Calculated properties

ordered Si₁.₅Ge₁.₅N₄ (space group R3) by PBEsol -> mass density 4.707 g/cc, mean nearest-neighbour distance 1.765 Å, unit cell dimension a 9.376 Å, c lattice constant 5.757 Å, average nearest-neighbor distance at the 4-coordinate Si site 1.761 Å